Computed values

Within r²SCAN, In2AlN2 [#6] is found to have a mean atomic volume of 15.6 Å3/atom.